Calculated properties

MnIn5 in I4/mcm | r²SCAN | density of states at the Fermi level: 0.47 per eV per atom
TaW3 in Fm-3m | r²SCAN | Ta 5d projected DOS at the Fermi level (states/eV per Ta atom): 0.24 | W 5d projected DOS at the Fermi level (states/eV per W atom): 0.33